First-principles data

## PtCo2Fe in P4mm, (110) surface plane, 3.7 Å thick layer
r²SCAN results
net magnetization: 1.9 Bohr magnetons per atom

## Y5Te in P4/mmm
GGA-PBEsol results
DOS within ~0.4 eV of EF: 1.317 states/eV per atom

## Au4Ag3Al in P4/mmm, (110) surface, 10.5 Å film
GGA-PBEsol results
remark: doubtful
DOS within ~0.2 eV of EF: 0.298 states/eV per atom

## CdZnLi2Rb2Se4 in C222
PET-OMAD-S (machine-learned potential) results
mean atomic volume: 25 Å^3/atom

## Hf3S4Te2 in P3m1, substitutional Nb impurity at the Hf site (site 2 of 3), substitution level 1/12
rVV10 results
energy of substitution: 2.2 eV

## AlNiHf4 in P4/mcc, neutral Hf vacancy defect, 24-atom host supercell
r²SCAN results
DOS within ~0.4 eV of EF: 0.975 states/eV per atom

## Ir6MoV in P-6m2
DFT-LDA results
remark: doubtful: it includes the strain energy of another functional's geometry
heat of formation: -0.4 eV/atom

## orthorhombic perovskite AlScO3, substitutional Mo impurity at the Al site, substitution level 1/8
HSE results
energy of substitution: 4.7 eV

## CuTiHf in P4/mmm, (110) surface plane, 8.6 Å thick layer
r²SCAN results
vacuum work function: 4.0 eV

## NaPdTl2F6 in I4/mmm
HSE results
DOS within ~0.2 eV of EF: 0.481 states/eV per atom

## MnMg2Se3 in Imm2, (100) surface plane, 4.2 Å thick layer
PBEsol+DMFT results
remark: not the ground state
largest lasting magnetic moment of any d shell in the paramagnetic regime: 4.817 μ_B
instantaneous d-shell moment (maximum over sites): 4.836 μ_B

## Ni2B in Fm-3m
HSE results
remark: doubtful: it includes the strain energy of another functional's geometry
heat of formation: -0.2 eV/atom
lab value: Ni2B (tetragonal, I4/mcm): formation enthalpy -63.8 kJ/mol (298 K)